First-principles data

DFT (r2SCAN) predicts that an In atom (bonded to 6 O; 3.92 Å from the defect) at an O vacancy holding two H (charge +2; as one H on metal and a hydroxyl; the missing O was bonded to 2 Ga and 1 Zn; nearest metals Ga at 1.8 Å, Ga at 1.9 Å, Zn at 2.5 Å, Zn at 3.9 Å and Ga at 3.9 Å) in amorphous InGaZnO4 (a-InGaZnO4) (remark: such values missed their lab check, which had only other elements; a learned potential made the glass) has a ¹¹⁵In NQCC (C_Q) of -262 MHz and a η (EFG) of 0.73.